cubic lithia (Li2O) [Fm-3m, cubic], n-type carriers
functional: PBEsol on HSE06 bands
density of states mass of all valleys at 300 K: 1.1 m_e
effective density of states at 300 K: 2.8 ×10¹⁹ per cm³
modelled Seebeck coefficient at 1e18 per cm3 at 300 K: -460 μV/K
modelled highest power factor at 300 K: 29 μW/(cm K²)
electronic permittivity: 2.70
static permittivity: 7.0

GaAl3P4 [P-43m], holes
functional: PBEsol on HSE06 bands+SOC
density of states mass of all valleys at 300 K: 1.4 m_e
effective density of states at 300 K: 4.1 ×10¹⁹ per cm³
modelled Seebeck coefficient at 1e18 per cm3 at 300 K: 500 μV/K
modelled highest power factor at 300 K: 26 μW/(cm K²)
electronic permittivity: 7.80
static permittivity: 10.0